Computed values

crystal  system  functional  remark  result
the transition state of the gas-phase reaction Hf(CH3O)3Cp + Si(OH)(NH2)3 → Hf(OSi(NH2)3)(CH3O)2Cp + CH3OH  singlet path; second reactant: a molecular model of a silanol on nitride; surface modeled: silicon nitride  ωB97X-D3(BJ)  -  length of the developing hydrogen–oxygen bond 1.27 Å; BO_Mayer(H–O) of the forming bond 0.41
uncovered (111) face of aluminum  band of the Mo-O stretch of O bonded to Mo (one mode per cell) at the reacting site after the step MoOCl4 → MoOCl3* + Cl*, 1.1 nm² supercell  rev-vdW-DF2  not checked against measurements; the product may have lower forms  per-cell infrared absorption intensity for light polarized normal to the surface 33 km/mol